MoRuCoAl9 (space group R3), Ni replacing Co, 1 out of 4 by DFT-PBEsol → density of states within about 0.4 eV of the Fermi level 0.377 states/eV per atom, spin polarisation near the Fermi level -27.75 %, largest spin moment on one atom 0.932 μB
Sr2AlNbO6 (space group Fm-3m), P substituting for O, 1 in 24 by GAM → net spin moment of the cell 1.001 μB, largest spin moment on one atom 0.325 μB
YRhNiB2C(100) slab (space group I-4m2), 3.6 Å thick film by DFT-r2SCAN → density of states within about 0.2 eV of the Fermi level 0.470 states/eV per atom
fluorite-type AuGa2 by DFT-PBEsol → formation energy -0.28 eV per atom
Li6P2Te3Se5 (space group P1) by DFT-r2SCAN → formation energy -0.78 eV per atom
SrIn6Ga2 (space group P4/mmm), Tl substituting for Ga, 1 in 8 by vdW-DF2 → density of states within about 0.4 eV of the Fermi level 0.450 states/eV per atom
BaInTaO5(110) slab (space group C2/c), 11.0 Å thick film by DFT-PBEsol → surface energy 0.74 J/m²
TaNb4V2N7 (space group P-6m2), C replacing N (site 2 of 4), with 3.57% carbon by DFT-HSE06 → computed gap between filled and empty levels 0.000 eV